According to MACE-MPA-0 (machine-learned potential), La5YSc2O12 in P1 has a shear modulus (Hill average) of 47.36 GPa, a Young's modulus (Hill average) of 125.4 GPa, a highest zone-centre vibration of the computed cell of 542.9 cm⁻¹, an energy of mixing from Y3ScO6 and La3ScO6 in the R-3 structure of 6.646 meV/atom, a Poisson's ratio (Hill average) of 0.324 and a longitudinal speed of sound in a polycrystal of 5.782 km/s.

According to PBEsol, AlF₆Ir in R3̄ has a shear modulus (Hill average) of 40.48 GPa, a Young's modulus (Hill average) of 94.46 GPa, an elastic constant C11 of 92.49 GPa, an elastic constant C12 of -4.45 GPa and an elastic constant C13 of 42.27 GPa.

At the SG4 level, BrLa₃O₄ in P4/mmm shows a shear modulus (Hill average) of 20.73 GPa, a Young's modulus (Hill average) of 55.28 GPa, an elastic constant C11 of 147.9 GPa, an elastic constant C12 of 49.84 GPa and an elastic constant C13 of 21.14 GPa.

At the PET-OMat-S (machine-learned potential) level, AuBr₃Rb₄ in Cmmm shows a shear modulus (Hill average) of 5.68 GPa, a Young's modulus (Hill average) of 14.41 GPa, a highest zone-centre vibration of the computed cell of 83.50 cm⁻¹, a Poisson's ratio (Hill average) of 0.268, a longitudinal speed of sound in a polycrystal of 2.206 km/s and a transverse speed of sound in a polycrystal of 1.242 km/s.